Compound & Symmetry & Functional & Remark & top zone-centre optical mode [cm-1] \\
\hline
SrCaAuAs & #216 & MACE-MPA-0 (machine-learned potential) & without LO-TO splitting & 144 \\